Calculated properties

indium interstitial close to the amorphous Al2O3/amorphous InGaZn4O7 interface, 4.6 Å into the amorphous Al2O3 from interface 1, bonded to 5 O at charge +3, bonded to 1 Al + 3 O at charge +1
functional: HSE06
remark: one site in one model; one charge is only metastable; includes a wider rearrangement of the stack; not converged with the cell's size; this method missed its lab check
transition level above valence band of amorphous InGaZn4O7 (+3/+2): 3.57 eV
transition level below conduction band of amorphous InGaZn4O7 (+3/+2): -1.09 eV
transition level above valence band of amorphous Al2O3 (+3/+2): 3.68 eV
transition level below conduction band of amorphous Al2O3 (+3/+2): 1.76 eV
transition level above valence band of amorphous InGaZn4O7 (+3/+1): 2.85 eV
transition level below conduction band of amorphous InGaZn4O7 (+3/+1): -0.38 eV